Computed values

intermetallic BaSr2Ca3 in #123 was studied in DFT (PBEsol), where its bulk modulus B equals 14 GPa.
The (010) facet of ordered Ta0.5Nb0.5Mo in #35 (11.4 Å thin film) was studied in MACE-MPA-0 (machine-learned potential), where its surface energy equals 2.57 J m-2.
A (001) slab of calcium tin nitride (Ca4Sn2N) (slab thickness of about 7 Å, surface indexed in the ordered cell) was studied in MS-PBEl, where its calculated bandgap equals 0.00 eV.
Neutral V_Sc (site 1 of 2) in yttrium scandium nitride (YSc7N8) in #225 (vs. pure elements, 32 atoms/cell) was studied in r2SCAN+D3(BJ)-ATM, where its E_form equals 10.14 eV.
The (100) surface of ScZr2Ni2 in P4/mbm (10.9 Å film) was studied in HSE06 hybrid DFT, where its work function φ equals 3.84 eV.
Within r2SCAN meta-GGA, Si_Ge in hafnium germanide (Hf2Ge) in #140 (substitution level 1/8) is found to have a ΔE_sub of -0.20 eV.
Within r2SCAN meta-GGA, neutral O_i in intermetallic Ba2SrAu6 in #162 (vs. pure elements, 27 atoms/cell) is found to have an E_form of -2.22 eV.
Nb2AsP in C2 was studied in optB86b-vdW (remark: doubtful: the k-points may have missed a band edge, or a crossing of bands), where its calculated gap between the highest occupied and lowest unoccupied levels equals 0.078 eV.
Within r2SCAN meta-GGA, the (110) facet of lanthanum antimonide (LaSb) in #123 (14.6 Å thin film) (remark: doubtful) is found to have a work function φ of 3.43 eV.
Zn substituting for Ga (site 1 of 2) in SrGa4O7 in C2/c (1 in 8) was studied in PBEsol+SOC, where its net spin magnetisation per cell equals 1 Bohr magnetons, its highest spin moment of any atom equals 0.343 Bohr magnetons and its maximum absolute site-resolved orbital moment m_orb equals 0.008 Bohr magnetons.
Sb_Al (6-fold site) in intermetallic Cu2Al3 in #164 (substitution level 1/18) was studied in DFT-LDA (remark: doubtful: it includes the strain energy of another functional's geometry), where its ΔE_sub equals 1.81 eV.
Within DFT (PBEsol), the (100) facet of intermetallic Ag4Al5 in #2 (8.1 Å thin film) is found to have a work function φ of 4.17 eV.